DFT results

YSbO2F2 (space group P-4m2) | TM | calculated minimum vertical band gap: 2.487 eV
orthorhombic WHfSi$_{2}$ (space group Imm2) | GGA-PBEsol | E$_{form}$: -0.3 eV/atom